Computed values

Si dangling bond with two N and one O back bonds near the Si(001)/Si2N2O interface, 3.5 Å into the amorphous Si2N2O from interface 1, total charge 0, reaction: Si• + H2O → Si-OH + H
functional: HSE06 + transition-state theory with a kT/h prefactor
remark: one path at one site in one model; the released atom ends up bonded, not free; not checked against measurements
log10(kf/s⁻¹) with zero-point energy correction at 125 °C: 0.3
log10(kf/s⁻¹) with zero-point energy correction at 400 °C: 5.7
log10(k_rev/s⁻¹) with zero-point energy correction at 125 °C: -2.9
log10(k_rev/s⁻¹) with zero-point energy correction at 400 °C: 3.8

diplatinum silicide (Pt2Si) (space group I4/mmm, #139), (103)-oriented surface, outer planes as cut: Pt/Si/Pt/Pt at depths of 0.0/0.4/0.9/1.8 Å, axes: 4.0 × 4.0 × 6.0 Å
functional: optB88-vdW//rev-vdW-DF2
remark: not checked against measurements
vacuum work function: 5.3 eV
expt.: Pt2Si (I4/mmm): work function 5.6 eV

amorphous mixed oxide of indium, gallium and zinc in the atomic proportions 3:1:2, O atom (bonded to 3 In; 2.94 Å from the defect) at interstitial H (charge +1; as a hydroxyl; nearest metals In at 2.6 Å, In at 2.7 Å, Ga at 2.9 Å, In at 3.0 Å and Ga at 3.1 Å)
functional: LAK on r2SCAN geometries
remark: such values missed their lab check; a learned potential made the glass
¹⁷O quadrupolar coupling constant C_Q: 4.15 MHz

aqueous cleavage of the Si-O bond of Si(OH)2-O in the ring Si(OH)2O(SiH2O)3 (a cluster model of SiO2) by H3PO4, 3 extra explicit H2O, [etchant] = 1 M, associative pathway
functional: ωB97M-V/C-PCM//B3LYP-D4
remark: this method missed its lab check; the change with temperature is unreliable
log₁₀(k_TST/s⁻¹) per bond (80 °C, [etchant] = 1 M): -0.5
log₁₀(k_TST/s⁻¹) per bond (160 °C, [etchant] = 1 M): -0.2